DFT-PBEsol gives Sr2Hf3O8 (C2/m) (at 1.5 GPa) (remark: without LO-TO splitting) a top zone-centre optical mode of 656 cm⁻¹.